DFT results

Calculations on the hexagonal Au3Ag(0001) surface in P63/mmc (d_slab = 4.8 Å) with DFT (PBEsol) yield a surface energy σ of 0.9 J m-2.
With r2SCAN meta-GGA, we obtain for a vanadium dopant on a titanium site in cubic Ti6Al2N in Fm-3m (1 of 24 replaced) (remark: doubtful: the cells may differ in a second way, such as a distortion that only some of them made, so their differences needn't come from the stated change) a density of states within about 0.4 eV of the Fermi energy of 0.941 states/eV per atom.
With HSE06 hybrid DFT, we obtain for a nickel dopant on a palladium site (6-fold site) in monoclinic Pd7ZnAs2Te2 in C2/m (1 of 28 replaced) (remark: doubtful: it includes the strain energy of another functional's geometry) a ΔE_sub of 0.5 eV.
With PET-OMat-S (machine-learned potential), we obtain for tetragonal Sr2Pd3ZnAl4 in P-4m2 a volume per atom of 21 Å^3/atom.